vdW-DF-cx gives monoclinic AgLiMgO2 (C2/m, no. 12) a conduction-band effective mass of 0.34 mₑ.
HSE06 hybrid DFT predicts that triclinic Ag2Zn2AlInSe6 (P1, no. 1) has a conduction-band effective mass of 0.14 mₑ.
DFT (PBEsol) predicts that rhombohedral BaPbTe2 (R3m, no. 160) has a conduction-band effective mass of 0.22 mₑ.
r2SCAN meta-GGA predicts that orthorhombic B5P2As2Sb (Imm2, no. 44) has a conduction-band effective mass of 0.30 mₑ.
DFT-LDA gives CsCaIrH6 (F-43m) a conduction-band effective mass of 0.98 mₑ.
r2SCAN meta-GGA gives rhombohedral Cd2Zn5Te7 (R3m, no. 160) a conduction-band effective mass of 0.11 mₑ.
DFT (PBEsol) gives CsRhTe2 (R-3m) a conduction-band effective mass of 0.17 mₑ.
r2SCAN+D3(BJ) predicts that BaMgS2O8 (R-3) has a conduction-band effective mass of 0.50 mₑ.
r2SCAN meta-GGA predicts that tetragonal GaGe2P (I-42d, no. 122) has a conduction-band effective mass of 0.15 mₑ.
r2SCAN+D3(BJ) gives monoclinic ordered BaSe2.5S0.5 (C2, no. 5) a conduction-band effective mass of 0.69 mₑ.
TASK predicts that hexagonal AuCuGa2O4 (P-6m2, no. 187) has a conduction-band effective mass of 0.49 mₑ.
HSE06+D3(BJ) predicts that monoclinic Te4Bi3AsSe2 (Cm, no. 8) has a conduction-band effective mass of 0.13 mₑ.
r2SCAN meta-GGA predicts that La2AlInO6 (P21/c) has a conduction-band effective mass of 0.63 mₑ.
r2SCAN meta-GGA predicts that orthorhombic Sc2YN3 (Immm, no. 71) (remark: doubtful) has a conduction-band effective mass of 0.23 mₑ.
HISS predicts that MgCdSn2As4 (I-4) has a conduction-band effective mass of 0.08 mₑ.
r2SCAN meta-GGA predicts that tetragonal LiAg2NbSe4 (P-42m, no. 111) has a conduction-band effective mass of 1.21 mₑ.
r2SCAN meta-GGA gives B7N4As3 (I-4m2) a conduction-band effective mass of 0.30 mₑ.
HSE06 hybrid DFT predicts that ZnTiO3 (Cmc21) (remark: doubtful) has a conduction-band effective mass of 2.20 mₑ.
HISS predicts that PtZnSi4N4 (P42/mcm) has a conduction-band effective mass of 2.34 mₑ.
r2SCAN+rVV10 predicts that Ga4AlP5 (R3m) has a conduction-band effective mass of 0.35 mₑ.
rVV10 predicts that monoclinic Pb4Te2BrCl3 (Cm, no. 8) has a conduction-band effective mass of 0.23 mₑ.
DFT-LDA predicts that monoclinic Cs2Al2As2S (C2/m, no. 12) has a conduction-band effective mass of 0.30 mₑ.
PBEsol+D3(BJ) predicts that BaGa2SeSTe2 (Ama2) has a conduction-band effective mass of 0.38 mₑ.
r2SCAN meta-GGA predicts that monoclinic Cd5PbSe6 (C2/m, no. 12) has a conduction-band effective mass of 0.22 mₑ.